## Zn segregated at the Σ7 (321)[-111] symmetric tilt grain boundary in fcc Cu, one impurity atom per 0.96 nm²
DFT-PBEsol results
remark: the same calculation in r2SCAN missed its lab check
segregation energy from a substitutional site in bulk Cu (negative if bound) (most stable site): -0.15 eV

## interfacial Co in the Cu(111)/Ta-TaN(0001) coincidence interface (Ta-terminated TaN, WC structure type), one solute per 0.66 nm² of interface, lattice-matched at 4:3 surface cells with a 30° twist, mismatch strain of -0.6% and -0.6% taken up by TaN
DFT-PBEsol results
remark: not checked against measurements; an idealized interface, with no sites tried inside the TaN
segregation energy from a substitutional site in bulk Cu (negative if bound) (most stable site): -0.56 eV

## Mn at the Cu/TiN coincidence phase boundary with (111) planes facing each other and Ti-terminated TiN, one solute per 0.66 nm² of interface, lattice-matched at 4:3 surface cells with a 30° twist, mismatch strain of -2.4% and -2.4% taken up by TiN
DFT-r2SCAN results
remark: not checked against measurements; an idealized interface, with no sites tried inside the TiN
segregation energy from a substitutional site in bulk Cu (negative if bound) (most stable site): 0.00 eV